Simulation summary

Crystal, Space group, Theory, Result
Be2PN3, Cmc2_1, r²SCAN, ΔE_f -1.2 eV/atom
Na2CuFeO4, P21/m, r²SCAN+U, density ρ 4.61 g/cm3; formation energy ΔE_cp relative to the most competing phases 24 meV atom⁻¹
Sr2Ir3Ga, P63/mmc, r²SCAN, net magnetization 0.0 Bohr magnetons per atom
MgVO2, R-3m, GGA-PBE, ΔE_f -2.0 eV/atom